Computed values

According to HSE06, the Ge_Al defect in full-Heusler Co2FeAl (1/8 substitution) (remark: doubtful) has a DOS within ~0.4 eV of EF of 0.306 states/eV per atom and a spin polarisation of the electronic states near the Fermi level of -13.23 %.
According to PET-OMAD-S (machine-learned potential), Zr2Ge (P-62m) has a compression modulus of 116 GPa.
According to LDA, LaYBiTe(11-20) (R3m) (thickness t = 6.7 Å) has a WF of 3.63 eV.
At the PBEsol level, the (001) surface of Ti5Mo (P-1) (19.8 Å film) shows a DOS within ~0.2 eV of EF of 1.428 states/eV per atom.
According to PBEsol+DMFT, the N_O defect (6-fold site) in BaNi2Sn2O7 (I4/mmm) (1/14 substitution) (remark: not the ground state) has a maximum long-time d-shell magnetic moment in the paramagnetic phase of 1.833 μB and a maximum instantaneous local moment of a d shell of 1.882 μB.
According to HSE06, the neutral V_Th defect in ThZrTiO6 (Cm) (calculated in a cell of 36 atoms) has a mean outward NN displacement Δr around the defect of 0.243 Å and a largest displacement magnitude among host-lattice atoms of 0.407 Å.
At the optB88-vdW level, the neutral Ge_Si defect (next to 3 C and 1 Ge) in Si3C2Ge (C222) (24-atom supercell, referenced to the pure elements) (remark: doubtful: it includes the strain energy of another functional's geometry) shows an E_f of 0.88 eV.
At the LDA level, the (100) surface of Cu2AlBS4 (I-4) (10.1 Å film) (remark: doubtful: it includes the strain energy of another functional's geometry) shows a surface formation energy of 1.28 J/m2.
According to BEEF-vdW, FeTaNbS6 (P1) (remark: doubtful) has a me* of 1.35 m_e.
At the Stillinger-Weber (force field) level, Zn7S3TeSe3 (Cm) shows a compression modulus of 81 GPa.
According to PBEsol, Y2Ga3Al3(0001) (R-3m) (thickness t = 9.3 Å) has a surface formation energy of 1.18 J/m2.
According to PBEsol+DMFT, Co4PtAl5(110) (P4/mmm) (thickness t = 4.0 Å) has a computed VBM–CBM gap of 0.00 eV.
At the SCAN+rVV10 level, a two-dimensional (2D) nanosheet of CuNb2Se6 (C2/m) (1 monolayer) shows a WF of 5.21 eV.
According to rVV10, Bi2Sb2Se3Te3 (P2/m) has a lowest optical phonon frequency at Γ (imaginary shown as negative) of 16.87 cm⁻¹.
According to r²SCAN+SOC, Sc2AgGa2 (C2/m) has a DOS within ~0.2 eV of EF of 0.512 states/eV per atom.
At the HSE06 level, Hg2Zn3Se3Te2(010) (Cm) (thickness t = 6.3 Å) shows a surface formation energy of 0.24 J/m2.